| Crystal | Space group | Case | Theory | Remark | Specific surface energy [J m-2] |
|---|---|---|---|---|---|
| BaCdAs2 | Imm2 | (130) surface | r2SCAN meta-GGA | - | 0.50 |
| Mo2OBr2Cl4 | P-1 | (001) surface | r²SCAN+rVV10 | - | 0.13 |
| Sc5Co8Sn3 | Pm-3m | (221) surface | r2SCAN meta-GGA | - | 1.90 |
| BiTiOsO6 | P21 | (11-1) surface | r2SCAN meta-GGA | - | 0.97 |
| MgB2C2 | Cmce | (001) surface | r2SCAN meta-GGA | may be polar | 1.62 |
| Mn2WGa | Fm-3m | (110) surface | r2SCAN meta-GGA | - | 1.86 |
| MoFe3Al6Si2 | C222 | (001) surface | r2SCAN meta-GGA | - | 1.98 |
| Ti2BC | C2/m | (40-3) surface | r2SCAN meta-GGA | - | 2.40 |